DFT results

•Si≡Si3 defect near the SiO2/Si(001) interface in model 3, 0.8 Å into the Si from interface 2, total charge 0, reaction: Si• + HCl → Si-Cl + H / HISS (remark: one path at one site in one model; the start was held apart, and is no minimum; the released atom ends up bonded, not free; may include a change elsewhere in the stack; not checked against measurements) / activation barrier in the forward direction 0.55 eV / energy of the final state relative to the initial state -0.62 eV
normal Si-O bond near the interface of (001) monoclinic HfO2 on amorphous SiO2, 0.6 Å into the amorphous SiO2 from interface 1, total charge 0, reaction: Si-O + HCl → Si-Cl + H-O / HISS (remark: one path at one site in one model; the bonds that change differ from those named; an end point may not be fully relaxed; not checked against measurements) / activation barrier in the forward direction 2.30 eV / reverse barrier 0.84 eV / energy of the final state relative to the initial state 1.45 eV